Calculated properties

r²SCAN+rVV10 run on disordered RuO2 on Ru(0001) with an OH density of 3.8 nm⁻² (ruthenium native-oxide model), trichloro(cyclopentadienyl)hafnium adsorbed, surface cell area 1.57 nm² (remark: a structure isn't fully relaxed; includes a change of the surface's moments; one patch of a glass that a learned potential made) finished: shortest Hf–O distance between the molecule and the surface (Hf in the molecule, O in the surface) = 2.07 Å, shortest Cl–Ru distance between the molecule and the surface (Cl in the molecule, Ru in the surface) = 2.40 Å, shortest Cl–H distance between the molecule and the surface (Cl in the molecule, H in the surface) = 2.11 Å, relative lengthening of the molecule's most elongated Hf-Cl bond upon adsorption = 12 %, Bader net charge of the adsorbate = 0.22 e
r²SCAN+rVV10 run on GaN(0001), with OH on three in four of the top Ga atoms and H2O on the rest, tetrakis(dimethylamido)hafnium adsorbed, 1.05 nm² cell (remark: a lower, reacted state exists; the polar slab has an unscreened field; the slab has a lower form) finished: shortest Hf–O distance between the molecule and the surface (Hf in the molecule, O in the surface) = 2.45 Å, shortest N–H distance between the molecule and the surface (N in the molecule, H in the surface) = 1.65 Å, relative lengthening of the molecule's most elongated Hf-N bond upon adsorption = 4 %, Bader net charge of the adsorbate = 0.14 e